Computed values

Compound; Symmetry; System; Functional; Remark; Result
orthorhombic Hf3MoC3N; Amm2; -; PBEsol; -; "reflectance at 589 nm 43.36 %; refractive index at 589 nm 2.416; extinction coefficient at 589 nm 2.322; refractive index at 193 nm 2.128; extinction coefficient at 193 nm 2.062"
monoclinic Ba3Zn2Sn4; C2/m; -; PBEsol; -; volume 31 Å³/atom
orthorhombic ordered Cd0.5Hg0.25Zn0.25Se; Amm2; neutral vacancy on the mercury sublattice, 32-atom cell, from the pure elements; r2SCAN+D4; -; defect formation energy 2.4 eV
stannite Cu2HgGeS4; -; arsenic on the mercury site, 1 in 4; r2SCAN+rVV10; -; substitution energy 1.9 eV
monoclinic Na3VBr6; C2; (100) surface, 6.7 Å film; HSE06; doubtful: this k-mesh is coarse for a metal; electron affinity 4.4 eV
hexagonal LaIrZn; P-6m2; -; r2SCAN; -; "lattice constant a 4.333 Å; lattice constant c 4.057 Å; density 9.984 g/cm³; mean distance to the nearest neighbour 2.741 Å; shortest distance between two atoms 2.501 Å"
monoclinic Hf10NiPd; C2/m; -; LDA; doubtful: it includes the strain energy of another functional's geometry; energy of mixing from Hf5Pd and Hf5Ni in the Cmmm structure 8.586 meV/atom
BiTeO4; P1; Pb substituting for Bi (site 3 of 3), 1 in 8; r2SCAN; -; "lattice constant a 5.607 Å; lattice constant b 6.941 Å; lattice constant c 10.06 Å; mean distance from the doped site to its 5 nearest neighbours 2.331 Å; change in volume per atom 0.223 %"
monoclinic AcLaS4; Cm; (010) surface, 12.9 Å film; vdW-DF-cx; -; ionization energy 4.6 eV
monoclinic CoPtSi2; P21; -; r2SCAN; -; shortest distance between two atoms 2.287 Å
monoclinic Hf2Ni3Cu4; C2/m; -; HSE06; -; density of states within about 0.2 eV of the Fermi level 0.293 states/eV per atom
monoclinic TaTi3P4; C2; -; PBEsol; -; volume 15 Å³/atom
V8N; P42/mnm; -; r2SCAN; -; "density of states within about 0.4 eV of the Fermi level 0.988 states/eV per atom; shear modulus (Hill average) 68.13 GPa; Young's modulus (Hill average) 184.9 GPa; elastic constant C11 308.7 GPa; elastic constant C12 180.5 GPa; elastic constant C13 153.6 GPa"
orthorhombic TiVCSi; Pmm2; neutral vacancy on the titanium sublattice (4-fold site), 32-atom cell, from the pure elements; r2SCAN; -; defect formation energy 3.5 eV
Sc5SiSe4; I4/m; -; PBEsol; -; density of states within about 0.4 eV of the Fermi level 0.473 states/eV per atom
cubic ordered Ba0.5Sr0.5Al2; F-43m; neutral vacancy on the barium sublattice, 24-atom cell; HSE06; -; density of states within about 0.4 eV of the Fermi level 0.467 states/eV per atom
Ba3La4O9; R3; Y substituting for La (site 4 of 4), 1 in 8; DSH; -; "computed widest gap near the Fermi level 5.768 eV; computed gap between filled and empty levels 5.768 eV"
orthorhombic AuHS; Aem2; neutral vacancy on the gold sublattice, 48-atom cell, from the pure elements; HSE06+D3(BJ); doubtful: it includes the strain energy of another functional's geometry; defect formation energy 1.5 eV
Zn4P2Sb3As3; P1; -; SG4; doubtful: it includes the strain energy of another functional's geometry; energy of mixing from Zn2PSb3 and Zn2PAs3 in the Cmc21 structure -5.313 meV/atom
trigonal ordered Cs0.5K0.5NaTe; P-3m1; (10-10) surface, 18.5 Å film; SCAN; -; ionization energy 4.2 eV
orthorhombic ZrSb; Cmcm; -; LDA; -; density of states within about 0.4 eV of the Fermi level 0.659 states/eV per atom
Ca3N2; C2/m; (100) surface, 12.1 Å film; r2SCAN; -; electron affinity 1.9 eV
monoclinic ordered Hf0.75Ti0.25SSe; Cm; freestanding sheet, 1 layer; r2SCAN+D3(BJ); -; energy of formation -1.6 eV/atom
L12 Ni3Sn; Pm-3m; gallium on the nickel site, 1 in 24; r2SCAN; -; density of states within about 0.4 eV of the Fermi level 0.536 states/eV per atom
zinc-blende ZnPo; -; (110) surface, 20.0 Å film; optB86b-vdW; doubtful: it includes the strain energy of another functional's geometry; surface energy 0.3 J/m2
rutile chromium dioxide; -; (100) surface, 11.0 Å film; r2SCAN; -; "mean distance to the nearest neighbour 1.855 Å; distance between the film's outermost nuclei 10.67 Å; shortest distance between two atoms 1.775 Å"
tetragonal YInAl2N4; I-4; neutral oxygen in an interstitial position, 40-atom cell; HSE06; -; largest shift of a host atom 0.649 Å
monoclinic Sr2NiPt5Ga8; Cm; middle pair; rev-vdW-DF2; doubtful: it includes the strain energy of another functional's geometry; interaction energy of the pair (negative for attraction) -0.218 eV
La8As3PSe4; C2; -; PBEsol; -; volume 28 Å³/atom
BaCaAu2; Fm-3m; neutral Ca-on-Au antisite, 32-atom cell, from the pure elements; PBEsol; -; defect formation energy 1.5 eV
tetragonal Fe3Pt2Ni5; P4/mmm; (110) surface, 5.5 Å film; PBEsol; -; work function 5.0 eV
tetragonal Fr4TlF5; I4; oxygen on the fluorine site (5-fold site), 1 in 15; r2SCAN+rVV10; -; substitution energy 3.8 eV